When the etch step (*Si)2(*SiH)SiH + HF(g) + H2O(g) → (*Si)2(*SiH)SiF + H2(g) + H2O(g) (HF replacing H, with H2O as the proton's relay) on dimer-reconstructed Si(100)-(2×1) surface with each dimer atom capped by one H (surface area of 1.18 nm² per cell) is calculated with transition-state theory on rev-vdW-DF2//r2SCAN+rVV10 (remark: r2SCAN+rVV10 missed its lab check on barriers), the log10(k/s⁻¹) from the adsorbed state at 25 °C is -4.1, the log10(k/s⁻¹) from the adsorbed state at 250 °C is 2.7 and the log10(k/s⁻¹) from the adsorbed state at 600 °C is 6.3.